Calculated properties

Crystal; Symmetry; Case; Theory; Remark; Result
cubic In₂O₃; -; C–C defect pair (C(O)–C(O)), charge +2, C2 symmetry, local vibrational mode: the only one, mainly a stretch of C-C; DFT (r2SCAN); -; "fractional contribution of one of the defect's two carbon atoms to the kinetic energy of the mode 0.50; fractional contribution to the mode's kinetic energy from the defect's other carbon atom 0.50; vibration angle from a ⟨110⟩ direction for the other defect C atom 21 °"
diamond cubic Si; Fd3̄m, cubic; Ga–H defect pair (Ga(Si)–Hᵢ), charge 0, Cs symmetry, local vibrational mode: the highest of 2, mainly a stretch of Si-H; DFT (r2SCAN); -; "fractional contribution of the defect's hydrogen atom to the kinetic energy of the mode 0.98; tilt of the defect H atom's oscillation direction away from ⟨111⟩ 3 °"
wurtzite GaN; P63mc; interstitial N, charge -1, Cs symmetry, local vibrational mode: the 2nd highest of 5, mostly of atoms other than the defect's N; DFT (r2SCAN); -; "normalised kinetic energy distribution (KED) weight in the mode for a neighbouring N atom 1.45 Å away from the defect's N 0.89; mode KE fraction on one nearby Ga 0.03"
4H-SiC; P63mc; P on Si's site next to interstitial C, 4H polytype, charge +1, Cs symmetry, local vibrational mode: the 4th highest of 4, in a phonon gap; DFT (r2SCAN); the ground state's spin is unsure; "fraction of the mode's kinetic energy on a C atom 1.82 Å from the defect's P atom (larger fraction of 2 such atoms) 0.03; lesser of the fractional contributions to the mode kinetic energy from the 2 C neighbours 1.82 Å away from the P of the defect 0.03"
zinc-blende ZnS; -; Na–H defect pair (Na(Zn)–Hᵢ), charge 0, C3v symmetry, local vibrational mode: the 8th highest of 8, 2-fold degenerate, in a phonon gap; DFT (r2SCAN); -; "fraction of the mode's kinetic energy on a Zn atom 2.81 Å from the defect's Na atom (3rd largest fraction among 3 such atoms) 0.06; normalized kinetic energy distribution (KED) weight of the Zn atom contributing most to the mode out of 4 nearby 0.06; modal KE fraction (nearby Zn, 2nd highest value of 4) 0.05; fractional contribution of a nearby zinc atom to the kinetic energy of the mode (3rd highest of 4 such contributions) 0.05; squared amplitude of the normalised mass-weighted eigenvector on a nearby Zn atom (4th largest value among 4 such atoms) 0.05"
HfZrO₄; Pc, monoclinic; interstitial H, polar orthorhombic phase, Hf and Zr in alternate (001) planes, charge -1, C1 symmetry, local vibrational mode: the 2nd highest of 3; DFT (r2SCAN); -; fractional contribution of the defect's hydrogen atom to the kinetic energy of the mode 0.96
zinc-blende AlAs; -; interstitial H, charge +1, Cs but nearly C3v symmetry, local vibrational mode: the 2nd highest of 6; DFT (r2SCAN); may lie within the host's longitudinal optical band; "mode kinetic energy fraction on Al at 1.82 Å from the defect's H 0.30; fractional contribution of a nearby aluminum atom to the kinetic energy of the mode (greater of 2 such contributions) 0.13; fractional contribution of the defect's hydrogen atom to the kinetic energy of the mode 0.12; fraction of the mode's kinetic energy on a nearby Al atom (smaller contribution of 2 such atoms) 0.09"
alpha-Al₂O₃; -; vacancy–H defect pair (V(Al)–Hᵢ), charge -2, C1 symmetry, local vibrational mode: the 3rd highest of 3, a bend or wag of H across its bond to O; DFT (r2SCAN); -; "fractional contribution of the defect's hydrogen atom to the kinetic energy of the mode 0.65; mode kinetic energy fraction on O at 0.99 Å from the defect's H 0.08; mode KE fraction on one nearby O 0.05; vibration angle of the defect's H atom with respect to the c-axis 44 °"
zinc-blende SiGe; F-43m; B on Ge's site, an ordered alloy, charge -1, Td symmetry, local vibrational mode: the 2nd highest of 2, 3-fold degenerate, in a phonon gap; DFT (r2SCAN); -; "modal KE fraction (nearby Ge, 2nd highest value of 3) 0.02; fractional contribution of a nearby germanium atom to the kinetic energy of the mode (3rd highest of 3 such contributions) 0.02"
w-AlN; -; interstitial H, charge -1, C3v symmetry, local vibrational mode: the 2nd highest of 2; DFT (r2SCAN); -; "fractional contribution of the defect's hydrogen atom to the kinetic energy of the mode 0.95; vibration angle of the defect's H atom with respect to the c-axis 1 °"
alpha-quartz SiO₂; -; C–H defect pair (C(O)–Hᵢ), charge 0, C1 symmetry, local vibrational mode: the 2nd highest of 2, a bend or wag of H across its bond to C, in a phonon gap; DFT (r2SCAN); -; "fractional contribution of the defect's hydrogen atom to the kinetic energy of the mode 0.55; fractional contribution of the defect's carbon atom to the kinetic energy of the mode 0.20; fraction of the mode's kinetic energy on a Si atom 1.80 Å from the defect's C atom (larger fraction of 2 such atoms) 0.10; lesser of the fractional contributions to the mode kinetic energy from the 2 Si neighbours 1.80 Å away from the C of the defect 0.10; vibration angle of the defect's H atom with respect to the c-axis 56 °"
wurtzite ZnO; P6₃mc, hexagonal; Mg–H defect pair (Mg(Zn)–Hᵢ), charge +1, Cs symmetry, local vibrational mode: the 4th highest of 7 found about its light atoms; DFT (r2SCAN); may lie within the host's longitudinal optical band; "fractional contribution of the defect's magnesium atom to the kinetic energy of the mode 0.25; kinetic energy distribution (KED) fraction for the more strongly contributing of 2 O atoms located 1.94 Å from the defect Mg 0.20; KE(O)/KE(mode) for O at 1.94 Å from defect Mg (lower ratio of 2 such atoms) 0.20; vibration angle of the defect's Mg atom with respect to the c-axis 90 °"
rutile SnO2; P42/mnm; vacancy of Sn next to interstitial H, charge -3, C1 but nearly Cs symmetry, local vibrational mode: the 3rd highest of 3 found about its light atoms, mostly of atoms other than the defect's H, in a phonon gap; DFT (r2SCAN); further local modes may be missing; "mode kinetic energy fraction on O at 0.98 Å from the defect's H 0.35; mode KE fraction on one nearby O 0.32; mode KE fraction on one nearby Sn 0.07; fractional contribution of the defect's hydrogen atom to the kinetic energy of the mode 0.02"
monoclinic HfO₂; P2₁/c, monoclinic; Si-on-Hf substitution, charge -1, C1 symmetry, local vibrational mode: the 2nd highest of 2, mainly a stretch of O-Si; DFT (r2SCAN); may lie within the host's longitudinal optical band; "mode kinetic energy fraction on O at 1.67 Å from the defect's Si 0.62; fractional contribution of the defect's silicon atom to the kinetic energy of the mode 0.20"
monoclinic ZrO₂; -; F–H defect pair (Fᵢ–Hᵢ), charge 0, C1 symmetry, local vibrational mode: the highest of 2, mainly a stretch of O-H; DFT (r2SCAN); the structure may be metastable in r2SCAN; "fractional contribution of the defect's hydrogen atom to the kinetic energy of the mode 0.94; mode kinetic energy fraction on O at 0.97 Å from the defect's H 0.06"
β-Si3N4; P63/m; Al on Si's site next to interstitial H, charge 0, C1 symmetry, local vibrational mode: the 3rd highest of 5, a bend or wag of H across its bond to N; DFT (r2SCAN); -; "fractional contribution of the defect's hydrogen atom to the kinetic energy of the mode 0.90; mode kinetic energy fraction on N at 1.06 Å from the defect's H 0.04; vibration angle of the defect's H atom with respect to the c-axis 86 °"
2H-WSe2; P63/mmc; O on Se's site, 2H polytype, at the measured lattice, charge 0, C3v symmetry, local vibrational mode: the 2nd highest of 3, 2-fold degenerate; DFT (r2SCAN); -; fractional contribution of the defect's oxygen atom to the kinetic energy of the mode 0.96
cubic GaAs; -; interstitial H, charge +1, C3v symmetry, local vibrational mode: the highest of 2, mainly a stretch of As-H; DFT (r2SCAN); -; "fractional contribution of the defect's hydrogen atom to the kinetic energy of the mode 0.99; tilt of the defect H atom's oscillation direction away from ⟨111⟩ 0 °"
beta-Ga₂O₃; -; interstitial C, charge +2, C1 symmetry, local vibrational mode: the highest of 3, mainly a stretch of O-C; DFT (r2SCAN); -; "fractional contribution of the defect's carbon atom to the kinetic energy of the mode 0.61; mode kinetic energy fraction on O at 1.26 Å from the defect's C 0.37"
anatase TiO₂; -; N–Y defect pair (N(O)–Y(Ti)), charge +1, C1 symmetry, local vibrational mode: the only one, mainly a stretch of O-N; DFT (r2SCAN); -; "fractional contribution of the defect's nitrogen atom to the kinetic energy of the mode 0.54; mode kinetic energy fraction on O at 1.35 Å from the defect's N 0.45; vibration angle of the defect's N atom with respect to the c-axis 50 °"